We ran PBEsol on the (010) surface plane of monoclinic Ti2CoPtSi2 (P2_1/m) (5.6 Å film) and found that its near-Fermi-level density of states (DOS, window half-width ≈ 0.2 eV) is 0.968 states/eV per atom. When the (100) surface plane of monoclinic Ti5MoN6 (C2/m) (13.4 Å film) is calculated with r2SCAN, the near-Fermi-level density of states (DOS, window half-width ≈ 0.2 eV) is 0.438 states/eV per atom. When the (100) surface plane of orthorhombic Sn (Imma) (5.8 Å film) is calculated with PBE (remark: doubtful: the k-mesh, or the interpolation on it, may be too coarse), the near-Fermi-level density of states (DOS, window half-width ≈ 0.2 eV) is 0.689 states/eV per atom. When monoclinic MnNbSi2 (P2_1) is calculated with r2SCAN, the near-Fermi-level density of states (DOS, window half-width ≈ 0.2 eV) is 0.433 states/eV per atom, the degree of spin polarisation around E_F is 11.40 % and the largest atomic spin magnetic moment is 2.450 μB. We ran PBEsol on a (110)-oriented film of FeCo (about 10 Å thick) and found that its near-Fermi-level density of states (DOS, window half-width ≈ 0.2 eV) is 0.707 states/eV per atom, its degree of spin polarisation around E_F is -51.66 % and its largest atomic spin magnetic moment is 2.822 μB. When the (111) surface of Ru (Fm-3m) (15.4 Å film) is calculated with PBEsol, the near-Fermi-level density of states (DOS, window half-width ≈ 0.2 eV) is 1.272 states/eV per atom. We ran LDA on NiCuIn (P3m1) and found that its near-Fermi-level density of states (DOS, window half-width ≈ 0.2 eV) is 0.502 states/eV per atom. When the (11-20) surface plane of cubic S (Pm-3m) (5.3 Å film) is calculated with PBEsol+D3(BJ) (remark: doubtful), the near-Fermi-level density of states (DOS, window half-width ≈ 0.2 eV) is 0.400 states/eV per atom. When the (10-10) surface plane of rhombohedral PtAu (R-3m) (4.1 Å film) is calculated with PBE, the near-Fermi-level density of states (DOS, window half-width ≈ 0.2 eV) is 0.944 states/eV per atom. When orthorhombic WGeSi (Cmmm) is calculated with PBEsol, the near-Fermi-level density of states (DOS, window half-width ≈ 0.2 eV) is 0.177 states/eV per atom. When the (100) surface of BaFe2PAs (I4mm) (7.7 Å film) is calculated with PBEsol (remark: doubtful), the near-Fermi-level density of states (DOS, window half-width ≈ 0.2 eV) is 1.504 states/eV per atom. We ran PBE on a (10-10)-oriented film of CuNiTe2 (about 7 Å thick, with Se for the outermost Te) and found that its near-Fermi-level density of states (DOS, window half-width ≈ 0.2 eV) is 0.814 states/eV per atom. When a (001)-oriented film of Fe2Ni3 (about 13 Å thick ({110} on the underlying cubic axes)) is calculated with r2SCAN, the near-Fermi-level density of states (DOS, window half-width ≈ 0.2 eV) is 0.788 states/eV per atom, the degree of spin polarisation around E_F is -59.57 % and the largest atomic spin magnetic moment is 2.993 μB. We ran RPBE on the (001) surface plane of cubic NbC (4.5 Å film) and found that its near-Fermi-level density of states (DOS, window half-width ≈ 0.2 eV) is 0.360 states/eV per atom. When a (100)-oriented film of SrSnP (about 9 Å thick (on the ordered crystal's own axes), with Cd for the outermost Sn) is calculated with PBEsol, the near-Fermi-level density of states (DOS, window half-width ≈ 0.2 eV) is 0.441 states/eV per atom. When the (110) surface plane of orthorhombic ZrSi2 (Fddd) (4.4 Å film) is calculated with r2SCAN, the near-Fermi-level density of states (DOS, window half-width ≈ 0.2 eV) is 0.361 states/eV per atom. We ran revPBE on a (111)-oriented film of W (about 7 Å thick) and found that its near-Fermi-level density of states (DOS, window half-width ≈ 0.2 eV) is 0.919 states/eV per atom. When the (11-20) surface plane of trigonal In2CO (P3m1) (5.6 Å film) is calculated with PBEsol, the near-Fermi-level density of states (DOS, window half-width ≈ 0.2 eV) is 0.355 states/eV per atom. When the (110) surface plane of monoclinic Ir4ZnAlB4 (C2/m) (8.5 Å film) is calculated with PBEsol, the near-Fermi-level density of states (DOS, window half-width ≈ 0.2 eV) is 0.579 states/eV per atom. When the (010) surface plane of orthorhombic MoP2 (Cmc2_1) (11.1 Å film) is calculated with PBEsol, the near-Fermi-level density of states (DOS, window half-width ≈ 0.2 eV) is 0.261 states/eV per atom. When the (001) surface plane of orthorhombic ordered W0.5Mo0.5 (Imma) (4.4 Å film) is calculated with LDA (VWN), the near-Fermi-level density of states (DOS, window half-width ≈ 0.2 eV) is 0.863 states/eV per atom. We ran PW91 on Nb2CN (P3m1) and found that its near-Fermi-level density of states (DOS, window half-width ≈ 0.2 eV) is 0.686 states/eV per atom. When the (010) surface of MnCoP (Pnma) (3.4 Å film) is calculated with LDA, the near-Fermi-level density of states (DOS, window half-width ≈ 0.2 eV) is 0.862 states/eV per atom, the degree of spin polarisation around E_F is -17.40 % and the largest atomic spin magnetic moment is 3.027 μB. When the (010) surface plane of monoclinic NiTi (P2_1/m) (11.9 Å film) is calculated with r2SCAN+rVV10, the near-Fermi-level density of states (DOS, window half-width ≈ 0.2 eV) is 0.848 states/eV per atom. When a (0001)-oriented film of Al2O3 (about 9 Å thick, with V for the outermost Al) is calculated with PBEsol, the near-Fermi-level density of states (DOS, window half-width ≈ 0.2 eV) is 0.510 states/eV per atom and the degree of spin polarisation around E_F is 100 %. When the (101) surface plane of tetragonal Na2Zn (I4/mcm) (6.7 Å film) is calculated with r2SCAN (remark: doubtful), the near-Fermi-level density of states (DOS, window half-width ≈ 0.2 eV) is 0.500 states/eV per atom. We ran PBEsol on the (111) surface plane of L12 ScPd3 (6.8 Å film) and found that its near-Fermi-level density of states (DOS, window half-width ≈ 0.2 eV) is 0.646 states/eV per atom. When C54 TiGe2 (Fddd) is calculated with MS2, the near-Fermi-level density of states (DOS, window half-width ≈ 0.2 eV) is 0.338 states/eV per atom. When the (001) surface plane of rock salt ZrN (6.8 Å film) is calculated with PBE, the near-Fermi-level density of states (DOS, window half-width ≈ 0.2 eV) is 0.318 states/eV per atom. We ran LDA on the (110) surface plane of cubic Ta (Im-3m) (9.4 Å film) and found that its near-Fermi-level density of states (DOS, window half-width ≈ 0.2 eV) is 1.326 states/eV per atom. When the (110) surface plane of tetragonal WCoCuAl (P4mm) (3.9 Å film) is calculated with PBEsol, the near-Fermi-level density of states (DOS, window half-width ≈ 0.2 eV) is 0.859 states/eV per atom, the degree of spin polarisation around E_F is -50.44 % and the largest atomic spin magnetic moment is 0.933 μB. When the (11-20) surface plane of hexagonal LiIr (P-6m2) (6.6 Å film) is calculated with LDA, the near-Fermi-level density of states (DOS, window half-width ≈ 0.2 eV) is 0.941 states/eV per atom.